Computed values

hydroxyl-covered wurtzite-type ZnO(0001) bearing 5.6 bridge-bonded OH groups per square nanometer, surface Zn atom (bonded to 4 O; 1.1 Å below the adsorbate-free surface's top heavy atom) beside the adsorbed product of the step OH* + tBuOH → OtBu* + H2O, adsorbate coverage of 0.92 per nm² / HSE06 ΔSCF on r2SCAN+rVV10 geometries (remark: the slab has an unscreened polarization field; the slab's own field lowers the top's lines by roughly 0.2 eV against the substrate's; its calibration, in a metal, may not carry over; the product may have lower forms) / BE(Zn 2p3/2) relative to E_vac of the surface prior to adsorption (single-line experimental calibration) 1024.63 eV